- CuCa$_3$Sr (Pm$\bar{3}$m, #221): r2SCAN Im ε$_{inter}$ at ħω = 0.5 eV 35, Im ε$_{inter}$ at ħω = 0.75 eV 32, Im ε$_{inter}$ at ħω = 1 eV 28, Im ε$_{inter}$ at ħω = 1.25 eV 25, Im ε$_{inter}$ at ħω = 1.5 eV 14, Im ε$_{inter}$ at ħω = 2 eV 6.4
- Th$_2$AcLaSb$_4$ (P2/m, #10): r2SCAN+rVV10 Im ε$_{inter}$ at ħω = 3 eV 13, Im ε$_{inter}$ at ħω = 5 eV 9.5
- InAgPtBa (R3m, #160): r2SCAN Im ε$_{inter}$ at ħω = 0.5 eV 64, Im ε$_{inter}$ at ħω = 0.75 eV 38, Im ε$_{inter}$ at ħω = 1 eV 20, Im ε$_{inter}$ at ħω = 1.25 eV 14, Im ε$_{inter}$ at ħω = 1.5 eV 10, Im ε$_{inter}$ at ħω = 2 eV 6.6
- Ce6Mg23Ge (Fm-3m): r2SCAN Im ε$_{inter}$ at ħω = 0.5 eV 86, Im ε$_{inter}$ at ħω = 0.75 eV 81, Im ε$_{inter}$ at ħω = 1 eV 47, Im ε$_{inter}$ at ħω = 1.25 eV 35, Im ε$_{inter}$ at ħω = 1.5 eV 27, Im ε$_{inter}$ at ħω = 2 eV 17
- HfPt9Al2 (P4/mmm): r2SCAN Im ε$_{inter}$ at ħω = 0.5 eV 24, Im ε$_{inter}$ at ħω = 0.75 eV 31, Im ε$_{inter}$ at ħω = 1 eV 26, Im ε$_{inter}$ at ħω = 1.25 eV 24, Im ε$_{inter}$ at ħω = 1.5 eV 23, Im ε$_{inter}$ at ħω = 2 eV 34
- Pt$_2$MnHf (P4/mmm, #123): r2SCAN Im ε$_{inter}$ at ħω = 0.5 eV 27, Im ε$_{inter}$ at ħω = 0.75 eV 36, Im ε$_{inter}$ at ħω = 1 eV 54, Im ε$_{inter}$ at ħω = 1.25 eV 34, Im ε$_{inter}$ at ħω = 1.5 eV 27, Im ε$_{inter}$ at ħω = 2 eV 23
- CaAuSi (P-6m2): r2SCAN Im ε$_{inter}$ at ħω = 0.5 eV 0.57, Im ε$_{inter}$ at ħω = 0.75 eV 0.73, Im ε$_{inter}$ at ħω = 1 eV 10, Im ε$_{inter}$ at ħω = 1.25 eV 25, Im ε$_{inter}$ at ħω = 1.5 eV 23, Im ε$_{inter}$ at ħω = 2 eV 7.7
- SnInMgLa (Pmmm, #47): r2SCAN Im ε$_{inter}$ at ħω = 3 eV 8.5, Im ε$_{inter}$ at ħω = 5 eV 7.9
- CrRuRhSi (F-43m): r2SCAN Im ε$_{inter}$ at ħω = 3 eV 20, Im ε$_{inter}$ at ħω = 5 eV 13
- AgCaSr (C2/m, #12): r2SCAN Im ε$_{inter}$ at ħω = 0.5 eV 43, Im ε$_{inter}$ at ħω = 0.75 eV 21, Im ε$_{inter}$ at ħω = 1 eV 17, Im ε$_{inter}$ at ħω = 1.25 eV 17, Im ε$_{inter}$ at ħω = 1.5 eV 16, Im ε$_{inter}$ at ħω = 2 eV 4.8
- Pt$_6$Sr$_2$BSb (R$\bar{3}$m, #166): r2SCAN Im ε$_{inter}$ at ħω = 3 eV 8.0, Im ε$_{inter}$ at ħω = 5 eV 5.1
- ordered IrGe$_{0.5}$Si$_{0.5}$ (P2$_1$/c, #14): r2SCAN Im ε$_{inter}$ at ħω = 0.5 eV 27, Im ε$_{inter}$ at ħω = 0.75 eV 15, Im ε$_{inter}$ at ħω = 1 eV 13, Im ε$_{inter}$ at ħω = 1.25 eV 9.9, Im ε$_{inter}$ at ħω = 1.5 eV 8.9, Im ε$_{inter}$ at ħω = 2 eV 9.1
- Ir$_2$WTa (P4/mmm, #123): r2SCAN Im ε$_{inter}$ at ħω = 0.5 eV 24, Im ε$_{inter}$ at ħω = 0.75 eV 16, Im ε$_{inter}$ at ħω = 1 eV 12, Im ε$_{inter}$ at ħω = 1.25 eV 12, Im ε$_{inter}$ at ħω = 1.5 eV 14, Im ε$_{inter}$ at ħω = 2 eV 22
- ZrPt2Zn2 (I4/mmm): r2SCAN Im ε$_{inter}$ at ħω = 0.5 eV 56, Im ε$_{inter}$ at ħω = 0.75 eV 34, Im ε$_{inter}$ at ħω = 1 eV 38, Im ε$_{inter}$ at ħω = 1.25 eV 31, Im ε$_{inter}$ at ħω = 1.5 eV 16, Im ε$_{inter}$ at ħω = 2 eV 15
- Al$_7$Zn$_2$Mo$_2$ (C2/m, #12): r2SCAN Im ε$_{inter}$ at ħω = 3 eV 20, Im ε$_{inter}$ at ħω = 5 eV 17
- TiInCuS$_4$ (Imma, #74): r2SCAN Im ε$_{inter}$ at ħω = 0.5 eV 5.0, Im ε$_{inter}$ at ħω = 0.75 eV 5.2, Im ε$_{inter}$ at ħω = 1 eV 10, Im ε$_{inter}$ at ħω = 1.25 eV 13, Im ε$_{inter}$ at ħω = 1.5 eV 17, Im ε$_{inter}$ at ħω = 2 eV 7.4
- ZnBaAs$_2$ (I4/mmm, #139): r2SCAN+rVV10 Im ε$_{inter}$ at ħω = 0.5 eV 7.3, Im ε$_{inter}$ at ħω = 0.75 eV 10, Im ε$_{inter}$ at ħω = 1 eV 3.7, Im ε$_{inter}$ at ħω = 1.25 eV 2.5, Im ε$_{inter}$ at ħω = 1.5 eV 2.1, Im ε$_{inter}$ at ħω = 2 eV 2.3
- Y2RuAu (Fm-3m): r2SCAN Im ε$_{inter}$ at ħω = 0.5 eV 47, Im ε$_{inter}$ at ħω = 0.75 eV 38, Im ε$_{inter}$ at ħω = 1 eV 36, Im ε$_{inter}$ at ħω = 1.25 eV 19, Im ε$_{inter}$ at ħω = 1.5 eV 15, Im ε$_{inter}$ at ħω = 2 eV 12
- Pd3CuGa2 (Ibam): r2SCAN Im ε$_{inter}$ at ħω = 0.5 eV 49, Im ε$_{inter}$ at ħω = 0.75 eV 16, Im ε$_{inter}$ at ħω = 1 eV 8.5, Im ε$_{inter}$ at ħω = 1.25 eV 15, Im ε$_{inter}$ at ħω = 1.5 eV 27, Im ε$_{inter}$ at ħω = 2 eV 22
- SnAgPdRh (F$\bar{4}$3m, #216): r2SCAN Im ε$_{inter}$ at ħω = 3 eV 8.7, Im ε$_{inter}$ at ħω = 5 eV 5.8
- Sc3InB4 (Pmmm): r2SCAN Im ε$_{inter}$ at ħω = 0.5 eV 31, Im ε$_{inter}$ at ħω = 0.75 eV 28, Im ε$_{inter}$ at ħω = 1 eV 17, Im ε$_{inter}$ at ħω = 1.25 eV 13, Im ε$_{inter}$ at ħω = 1.5 eV 16, Im ε$_{inter}$ at ħω = 2 eV 14
- PdCuSe (C2/m, #12): r2SCAN Im ε$_{inter}$ at ħω = 0.5 eV 75, Im ε$_{inter}$ at ħω = 0.75 eV 44, Im ε$_{inter}$ at ħω = 1 eV 21, Im ε$_{inter}$ at ħω = 1.25 eV 13, Im ε$_{inter}$ at ħω = 1.5 eV 15, Im ε$_{inter}$ at ħω = 2 eV 13
- Pd$_5$LaCaSi$_2$ (P4/mmm, #123): r2SCAN Im ε$_{inter}$ at ħω = 0.5 eV 45, Im ε$_{inter}$ at ħω = 0.75 eV 35, Im ε$_{inter}$ at ħω = 1 eV 33, Im ε$_{inter}$ at ħω = 1.25 eV 20, Im ε$_{inter}$ at ħω = 1.5 eV 26, Im ε$_{inter}$ at ħω = 2 eV 18
- HfMgSc$_2$As$_4$ (P2/m, #10): r2SCAN Im ε$_{inter}$ at ħω = 0.5 eV 19, Im ε$_{inter}$ at ħω = 0.75 eV 7.7, Im ε$_{inter}$ at ħω = 1 eV 2.6, Im ε$_{inter}$ at ħω = 1.25 eV 11, Im ε$_{inter}$ at ħω = 1.5 eV 15, Im ε$_{inter}$ at ħω = 2 eV 16